amorphous Ga-Zn oxide (Ga:Zn = 1:5), O atom (bonded to 1 Ga and 3 Zn; 3.16 Å from the defect) at an O vacancy (charge +2; the missing O was bonded to 4 Zn; nearest metals Zn at 1.9 Å, Zn at 2.0 Å, Zn at 2.3 Å, Zn at 2.4 Å and Ga at 2.9 Å)
functional: LAK on r2SCAN geometries
remark: such values missed their lab check; a learned potential made the glass
quadrupole coupling C_Q of ¹⁷O: 4.70 MHz

F⁻-induced Si-Ge bond rupture with NH4⁺ present in the SiH2(OH)-GeH3 cluster model of SiGe in aqueous media, 3 additional explicit water molecules, 1 M preassociated etchant, associative pathway
functional: ωB97M-V/SMD//B3LYP-D4
remark: this method missed its lab check; ωB97M-V's barriers for Ge and SiGe are far above those from measured etch rates
Gibbs energy barrier at 25 °C (largest rise from the reactants or any minimum reached first): 37.5 kJ/mol
log10 of the Eyring rate per bond in s⁻¹ (25 °C, 1 mol/L of preassociated etchant): 6.2